{"formula": "RbSrIrH6", "sg": "F-43m", "xc": "HSE12", "calculated band gap E_g [eV]": 4.87}
{"formula": "TaVCSe₂", "sg": "P3m1, no. 156", "case": "(112̄0)-plane biaxial strain: +1.5%, cell clamped out of plane", "xc": "HSE06+D3(BJ)", "density of states within about 0.2 eV of the Fermi energy [states/eV per atom]": 0.167, "strain-induced change in total energy [meV per atom]": 4.694, "mean in-plane stress σ_∥ (positive = tensile) [GPa]": 3.173}